When a Zn atom (bonded to 4 O; 3.09 Å from the defect) at an O vacancy (charge +2; the missing O was bonded to 1 In, 1 Ga and 1 Zn; nearest metals In at 2.2 Å, Zn at 2.3 Å, Ga at 2.8 Å, Zn at 3.1 Å and Zn at 3.4 Å) in amorphous In-Ga-Zn oxide (In:Ga:Zn = 1:1:4) is calculated with LAK on r2SCAN geometries (remark: such values missed their lab check; a learned potential made the glass; the sign means little, as η is near 1), the nuclear quadrupole coupling constant C_Q of ⁶⁷Zn is 19.4 MHz. When [Ta(O2)3(H2O)2]⁻ in aqueous solution (distorted dodecahedral, singlet, ligand bound by 6 O; ligand, in any protonation state: peroxide) is calculated with B3LYP-D4/C-PCM with no outer waters, the largest harmonic wavenumber is 3826 cm^-1. When the SiF2I⁺ + I dissociation pathway of isolated SiF2I2⁺ is calculated with ωB97M-V//ωB97X-D3(BJ) (remark: not checked against measurements), the 0 K dissociation energy is 1.39 eV. We ran rev-vdW-DF2 on the CO adlayer on the Al-terminated RuAl(100) surface (1.07 nm² cell) and found that its Φ at 0.9 adsorbates per nm² is 3.60 eV, its average QTAIM (Bader) charge per adsorbate at 0.9 nm⁻² is -0.51 e, its Φ at 5.6 adsorbates per nm² is 4.40 eV, its average QTAIM (Bader) charge per adsorbate at 5.6 nm⁻² is -0.47 e, its Φ at 7.4 adsorbates per nm² is 4.67 eV and its average QTAIM (Bader) charge per adsorbate at 7.4 nm⁻² is -0.47 e. When the reaction CH2CH* + O* → CH2C* + OH* on the Ru(10-15) surface is calculated with RPBE//rev-vdW-DF2, the activation barrier with respect to the separately adsorbed reactants is 1.28 eV. When arsenic in an interstitial position in Ge (charge -1, no free-carrier scattering, 1e20 defects/cm³) is calculated with HSE06 (partly with r2SCAN force constants) + T-matrix and Boltzmann transport (remark: the same calculation in r2SCAN missed its lab check on dopants that give free carriers; from a small supercell, whose images affect the defect strongly), the kL (T = 200 K) is 43.3 W/(m·K), the kL (T = 400 K) is 25.6 W/(m·K) and the kL (T = 600 K) is 18.7 W/(m·K). We ran r2SCAN+rVV10 on a free-standing brookite TiO2(100) slab with 6 cation layers (indexed on a 9.2 × 5.4 × 5.1 Å cell, with 1 H2O taken up on each face per 28 Å² cell) (remark: not checked against measurements) and found that its mean cation Bader charge QB in cation layer 1 from the surface, averaged over the upper and lower faces is 2.27 e, its mean cation Bader charge QB in cation layer 2 from the surface, averaged over the upper and lower faces is 2.35 e and its mean cation Bader charge QB in cation layer 3 from the surface, averaged over the upper and lower faces is 2.35 e. When the etch step (*O)SiF3 + ClF3(g) → *OClF2 + SiF4(g) (ClF3 breaking the last Si-O back bond; once the site has reacted with 1 HF) on non-crystalline SiO2 bearing 4.1 fluorine atoms per nm² (at the Si that starts bonded to F at 1.56, F at 1.57, F at 1.57 and O at 1.61 Å, whose 1.61 Å bond breaks, 1.45 nm² cell) is calculated with HSE06-D3(BJ)//r2SCAN+rVV10 with a CCSD(T) cluster correction (remark: not checked against measurements; one patch of a glass that a learned potential made; one site of one small amorphous model; other bonds change too; the surface is metastable, as it has a lower form), the overall reaction energy (isolated reactants to isolated products) is 0.01 eV and the ΔE_rxn from isolated reactants to adsorbed products (before desorption) is -0.35 eV. When CHC(O)CHC on Mo(110) is calculated with RPBE//rev-vdW-DF2 (remark: the same calculation in rev-vdW-DF2 missed its lab check), the formation energy referenced to gas-phase CH4, H2O and H2 is 4.95 eV. When a free-standing ZrO2 slab (parent phase: monoclinic P21/c, orientation: (-101), cation layers: 8) (with 3 NH3 taken up on each face per 35 Å² cell) is calculated with r2SCAN+rVV10 (remark: the same calculation in HSE06 missed its lab check; some molecules are loosely bound and turn easily; sensitive to the arrangement of H; the k-mesh can miss a band edge), the ionization energy from the bulk VBM at the surface with the higher vacuum level is 4.86 eV and the bulk-referenced IP of the surface with the lower vacuum energy is 4.39 eV. We ran r2SCAN+rVV10 on a shorted FeCAP made of (001)-oriented Pca21 Hf0.5Zr0.5O2 and (111)-oriented, nitrogen-terminated VN electrodes (8 cation planes thick, ordered alloy, rock-salt VN strained to fit the film, abrupt single-domain model, polarization counted from cubic fluorite, planes counted from the interface that the polarization points away from) (remark: not checked against measurements; an electrode reconstructed) and found that its avg. cation Bader charge, cation plane no. 1 is 2.61 e, its avg. cation Bader charge, cation plane no. 2 is 2.66 e, its avg. cation Bader charge, cation plane no. 3 is 2.66 e, its avg. cation Bader charge, cation plane no. 4 is 2.67 e, its avg. cation Bader charge, cation plane no. 5 is 2.67 e and its avg. cation Bader charge, cation plane no. 6 is 2.67 e. When the reaction Ru(dmbd)(CO)2* + H2 → Ru(dmbd)(CO)2(H2) (which leaves the surface) on β-Si3N4(0001) with 6.0 OH and 6.0 NH per nm², carrying the product of Ru(dmbd)(CO)3 → Ru(dmbd)(CO)2* + CO (1.50 nm² cell) is calculated with rev-vdW-DF2//r2SCAN+rVV10 (remark: not checked against measurements; the saddle may be that of another motion; the slab has a lower form), the activation barrier relative to the adsorbed state is 0.45 eV and the transition-state energy referenced to the reactants at infinite separation is 0.37 eV. We ran RPBE//rev-vdW-DF2 on OH adlayer on Si-terminated C54-TiSi2(111) (1.36 nm² cell) (remark: not checked against measurements; the surface itself rearranges) and found that its adsorbate formation energy averaged over the layer, 6.6 nm⁻², with chemical potentials set by H2O(g) and H2(g) is -0.70 eV. We ran LDA on P42/nmc tetragonal HfO2, Er on 6.25% of cation sites, compensating O vacancies on 1.56% of O sites (clamped to the polar phase's (111) plane at +2% biaxial strain, in its own lowest orientation, one quasi-random Hf30Er2O63 cell) (remark: the same calculation in r2SCAN+rVV10 missed its lab check; the tetragonal cell is distorted, and is tetragonal only on average) and found that its average low-frequency dielectric constant at constant strain is 26.7, its static ε^S33 in the film frame, fourfold axis at ~55° to the film normal is 23.4, its lowest eigenvalue of the clamped static dielectric tensor is 19.9, its intermediate principal value of the clamped static dielectric tensor is 27.3 and its greatest principal value of the static relative permittivity tensor at zero strain change is 32.8. When YPdAl (Pnma) (r2SCAN structure, axes b < a < c) is calculated with HSE06, the mean Fermi velocity vF is 5.69 ×10⁵ m/s. When polar Pca2₁ Hf0.5Zr0.5O2 containing Lu on 6.25% of cation sites together with compensating O-site vacancies on 1.56% of O sites (stress-free, one quasi-random Hf15Zr15Lu2O63 cell, uniform polarization reversal through the tetragonal structure) is calculated with LDA (remark: not checked against measurements), the barrier height for polarization switching is 39.8 meV per formula unit, the energy of the switched state relative to the initial state, with the dopant sites unchanged is 9.6 meV per formula unit and the ferroelectric polarization Ps along c, half of the total reversal 2P_s is 51.9 μC cm⁻². When aqueous [CoF3(OH)]²⁻ (tetrahedral, quartet) is calculated with ωB97M-V/SMD//B3LYP-D4 with no outer waters, the min. Co-F Wiberg bond order (WBO) is 0.22, the Co–F Wiberg bond index (highest value) is 0.23 and the Co–OH Wiberg bond index is 0.31. We ran r2SCAN + spin-orbit coupling + Boltzmann transport with a constant mean free path on hexagonal Y5Ir3 (P63/mcm) (r2SCAN structure) (remark: the same calculation in r2SCAN missed its lab check; the structure isn't fully relaxed; the mean Hall coefficient's sign depends on the scattering that is assumed) and found that its effective carrier density derived from the magnitude of the averaged Hall coefficient at 295 K is 1.21 ×10²² cm⁻³ and its ratio of Hall mobility to mean free path (in nm) at 295 K is 1.29 cm² V⁻¹ s⁻¹. When a Ga atom (bonded to 4 O; 3.99 Å from the defect) at an O vacancy (charge 0; the missing O was bonded to 1 In and 2 Zn; nearest metals In at 1.8 Å, Zn at 1.8 Å, Zn at 2.2 Å, Zn at 2.8 Å and In at 3.4 Å) in a-In–Ga–Zn–O with cation ratio In:Ga:Zn = 1:1:2 is calculated with LAK on r2SCAN geometries (remark: such values missed their lab check; a learned potential made the glass; the sign means little, as η is near 1), the ⁷¹Ga NMR quadrupolar coupling parameter C_Q is -13.7 MHz. We ran r2SCAN+rVV10 on one Cl2 molecule in phosphosilicate glass with one P to eight Si (modelled as Si32P4O74) (at one cell's bottleneck, in a ring of 9 Si, 1 P and 10 O atoms, centred 1.9 Å from the nearest atom of the undisturbed glass, closest contact Cl to O 2.76 Å, at the transition state) (remark: the glass is a bond-switching model) and found that its molecular Bader charge is 0.00 e, its bond length r of the molecule is 1.983 Å, its maximum host-atom displacement is 0.77 Å and its strain energy E_strain of the host glass is 0.88 eV. We ran HISS on vacant O site near the boundary between non-crystalline SiO2 and non-crystalline InGaZnO4 (1.3 Å into the amorphous InGaZnO4 from interface 1, total charge 0, reaction: the O vacancy + H2 → 2 H on its cations) (remark: one path at one site in one model; not checked against measurements) and found that its forward energy barrier is 0.82 eV, its activation energy for the reverse reaction, Ea,r is 1.19 eV and its reaction energy ΔEr (EFS − EIS) is -0.37 eV. We ran rev-vdW-DF2 on SiMe3F adsorbed on bare Co(0001) (coverage 1.19 per nm², reacted: split into SiC2H6F (on Co) and CH3 (on Co), 1 Si-C bond opened) (remark: the same calculation in r2SCAN+rVV10 missed its lab check; other products may be lower) and found that its reactive adsorption energy from the gas (negative if exothermic) is -0.75 eV. We ran ωB97M-V//ωB97X-D3(BJ) on the dissociation of gaseous PtBr(CO)2⁺ into Pt(CO)2 and Br⁺ (remark: not checked against measurements) and found that its 0 K dissociation energy is 4.96 eV. When H interstitial defect in a low-density amorphous InGaZnO4 network (5.24 g cm⁻³) (mean over sites) is calculated with HSE06 (relaxed in HSE06) + transition-state theory with r2SCAN prefactors (remark: a learned potential made the glass; not checked against measurements), the log10(rate/s⁻¹) at T = 100 °C, Grotthuss-type proton hop from O to O with the lowest barrier, charge +1 is 4.2, the log10(rate/s⁻¹) at T = 250 °C, Grotthuss-type proton hop from O to O with the lowest barrier, charge +1 is 6.7 and the log10(rate/s⁻¹) at T = 400 °C, Grotthuss-type proton hop from O to O with the lowest barrier, charge +1 is 8.1. We ran r2SCAN+rVV10 on the polar Pca2₁ phase of Hf0.5Zr0.5O2 with 6.25 cat.% Ti ((001) film at +1% biaxial strain, one quasi-random Hf15Zr15Ti2O64 cell, uniform polarization reversal with oxygen crossing the cation planes, through Pbcm) (remark: this method missed its lab check; real films switch at far lower fields) and found that its intrinsic Ec from the steepest slope of the path (forward) is 14.6 MV/cm and its Ec (intrinsic, max. path slope, backward) is 14.7 MV/cm. We ran r2SCAN ΔSCF on an added Al atom (bonded to 1 O at 1.85 Å and 5 N at 1.95 to 2.28 Å; in the electrode's outer plane) at Al on N's site (in the electrode's outer plane) in a stack of metal-insulator-metal stack of monoclinic (010) HfO2 with (001) TiN electrodes and an additional oxygen dose of 7.5 × 10¹⁴ atoms/cm² (remark: atoms' shifts narrowly missed their lab check; one small model of the interface; includes a wider rearrangement of the stack; atoms move off their sites; the oxide's binding energies are probably too high) and found that its Al 2p core-level binding energy referenced to EF and calibrated against one experimental peak is 74.57 eV. When the tetragonal P42/nmc phase of Hf0.5Zr0.5O2 with Ge on 6.25% of the cation sublattice and charge-uncompensated vacancies on 3.12% of the O sublattice (stress-free, one quasi-random Hf15Zr15Ge2O62 cell) is calculated with r2SCAN (remark: the same calculation in r2SCAN+rVV10 missed its lab check; the tetragonal cell has distorted in this method), the ΔE vs. Pca2_1 is 9.8 meV per formula unit. When the reaction CH2* → CH* + H* on Si-terminated tetragonal WSi2(112) is calculated with harmonic transition-state theory on RPBE//rev-vdW-DF2 (remark: the surface itself rearranges), the decadic logarithm of the forward rate coefficient in s⁻¹ at 200 °C is 5.6, the decadic logarithm of the forward rate coefficient in s⁻¹ at 300 °C is 6.9, the decadic logarithm of the forward rate coefficient in s⁻¹ at 400 °C is 7.9 and the log10 of the reverse rate coefficient in s⁻¹ per surface site at 300 °C, for unit coverages of the reacting species is 3.5. We ran r2SCAN ΔSCF on r2SCAN+rVV10 geometries on a C atom (bonded to 3 H and N; one of 8 alike) of intact adsorbed Sn(NMe2)4 on Rh(111) (clean surface) (coverage 1.01 per nm²) (remark: not checked against measurements; partly dissociated, with a bond stretched by over 18%; at best metastable, as a reacted form is lower) and found that its carbon 1s binding-energy shift due to initial-state effects, relative to C bonded to 3 H and N in an isolated TDMASn molecule, aligned to vacuum by adding the adsorbate-free slab's work function is 0.94 eV. When the post-reactive complex in the gas-phase reaction of Pt(CH2CHCH2)2 with HCl to give Pt(CH2CHCH2)Cl and CH3CHCH2 (singlet) is calculated with ωB97X-D3(BJ), the H–C separation for the bond created by the reaction is 1.10 Å and the Mayer bond order of the H–C bond formed in the reaction is 0.96. We ran r2SCAN on a learned potential's geometries on an extra N atom in amorphous TiSi (mean over cells) (remark: a learned potential made the glass; too high, as those sites weren't relaxed in DFT) and found that its median energy of its other sites above the most stable is 1.92 eV. We ran RPBE//rev-vdW-DF2 on the dissociation of adsorbed CH2C(C)CH into adsorbed CH2CC and adsorbed CH on the Ru/Si-terminated (110) surface of CsCl-type RuSi and found that its Ea from the adsorbed reactant is 0.75 eV.